DFT results

## TaNiIr2 in I-4m2, No. 119
r²SCAN+rVV10 results
density of electronic states g(E) within roughly 0.2 eV on either side of the Fermi level: 1.147 states/eV per atom
average vF: 2.047 10⁵ m/s

## MoN (molybdenum mononitride) in P63/mmc, No. 194, (11-20) plane strained biaxially by -1.2%
SevenNet-0 (machine-learned potential) results
remark: without LO-TO splitting
highest-frequency Γ mode without LO–TO splitting: 525 cm⁻¹